First-principles data

With PBE+D3(BJ), we obtain for Al2SeS (space group P-6m2) (-1.6% biaxial strain in the (0001) plane) an elastic strain energy of 5.088 meV per atom and a ⟨σ_∥⟩ (tension positive) of -2.119 GPa.
With DFT-PBEsol, we obtain for chalcopyrite magnesium silicon nitride (under uniaxial strain of -0.8% in the [001] direction) an elastic strain energy of 0.152 meV per atom and a tension-positive uniaxial stress of -0.574 GPa.
Calculations on Pb8 S2 Se3 Te3 (space group Pmm2, no. 25) (under uniaxial strain of +1% in the [001] direction) with SevenNet-l3i5 (machine-learned potential) yield an elastic strain energy of 0.490 meV per atom and a tension-positive uniaxial stress of 0.478 GPa.
With SevenNet-l3i5 (machine-learned potential), we obtain for zirconium mononitride (space group P6_3/mmc, no. 194) (under uniaxial strain of -2% in the [1-100] direction) an elastic strain energy of 5.294 meV per atom and a tension-positive uniaxial stress of -6.898 GPa.
Calculations on titanium orthosilicate (space group P6_3mc, no. 186) (+0.5% equibiaxial strain in (0001)) with DFT-PBEsol yield an elastic strain energy of 0.401 meV per atom and a ⟨σ_∥⟩ (tension positive) of 0.733 GPa.
Calculations on Fe4 Se3 Te1 (space group Pmm2, no. 25) (+1% equibiaxial strain in (001)) with SevenNet-l3i5 (machine-learned potential) yield an elastic strain energy of -0.033 meV per atom and a ⟨σ_∥⟩ (tension positive) of 2.089 GPa.
Calculations on w-boron nitride (under biaxial strain of -2.25% in the (0001) plane, other dimensions fixed) with GFN1-xTB (tight binding) yield an elastic strain energy of 21.21 meV per atom and a ⟨σ_∥⟩ (tension positive) of -26.91 GPa.
With BLYP, we obtain for chalcopyrite zinc germanium arsenide (under uniaxial strain of -3% in the [001] direction) an elastic strain energy of 4.268 meV per atom and a tension-positive uniaxial stress of -1.758 GPa.